DFT results

1. InCuNi$_4$ in No. 216, $\mathrm{Zn_{Ni}}$ defect, 1 in 16: HSEsol (remark: not the ground state; doubtful) electronic density of states near the Fermi level (within about 0.4 eV) 0.571 states/eV per atom